## CaB2C6 in Fmm2
r²SCAN+rVV10 results
density: 2.19 g cm⁻³
E_hull (compound itself excluded from the hull): 47 meV atom⁻¹
crystal binding energy relative to isolated atoms: 6.98 eV/atom

## scandium gallium oxide Sc4Ga2O9 in P21/c
r2SCAN results
density: 4.33 g cm⁻³
E_hull (compound itself excluded from the hull): 92 meV atom⁻¹
crystal binding energy relative to isolated atoms: 6.33 eV/atom

## praseodymium(III) oxide in Ia-3
r2SCAN results
density: 6.16 g cm⁻³
E_hull (compound itself excluded from the hull): -447 meV atom⁻¹
experiment: density 6.32 g/cm³ (cubic, theoretical density)

## SrCdO2 in R-3m
r²SCAN+rVV10 results
density: 6.57 g cm⁻³
E_hull (compound itself excluded from the hull): 21 meV atom⁻¹
crystal binding energy relative to isolated atoms: 4.41 eV/atom

## Pd-Ga compound Pd5Ga3 in Pbam
PBEsol results
density: 10.76 g cm⁻³
E_hull (compound itself excluded from the hull): 9 meV atom⁻¹
electronic DOS g(EF): 0.42 per eV per atom

## promethium thallium telluride Pm2TlTe in Cmcm
r²SCAN+rVV10 results
density: 8.47 g cm⁻³
E_hull (compound itself excluded from the hull): -2 meV atom⁻¹
electronic DOS g(EF): 0.49 per eV per atom

## scandium nitride Sc6N5 in C2/m
r2SCAN results
density: 4.09 g cm⁻³
E_hull (compound itself excluded from the hull): -18 meV atom⁻¹
crystal binding energy relative to isolated atoms: 6.37 eV/atom
electronic DOS g(EF): 0.20 per eV per atom

## Sr16Mn7Mo8AsO48 in P1
r²SCAN+U results
density: 5.43 g cm⁻³
E_hull (compound itself excluded from the hull): 22 meV atom⁻¹

## manganese titanium selenide MnTi3Se8 in R-3m
r²SCAN+rVV10 results
density: 5.13 g cm⁻³
E_hull (compound itself excluded from the hull): 26 meV atom⁻¹
crystal binding energy relative to isolated atoms: 4.44 eV/atom
electronic DOS g(EF): 0.18 per eV per atom

## beryllium molybdenum oxide Be15MoO16 in Cm
r2SCAN results
density: 3.44 g cm⁻³
E_hull (compound itself excluded from the hull): 199 meV atom⁻¹
crystal binding energy relative to isolated atoms: 6.07 eV/atom

## barium oxide Ba3O2 in I41md
r2SCAN results
density: 3.96 g cm⁻³
E_hull (compound itself excluded from the hull): 64 meV atom⁻¹
crystal binding energy relative to isolated atoms: 4.51 eV/atom
electronic DOS g(EF): 0.19 per eV per atom

## HgMnTeO6 in P312
r²SCAN+U results
density: 7.17 g cm⁻³
E_hull (compound itself excluded from the hull): -39 meV atom⁻¹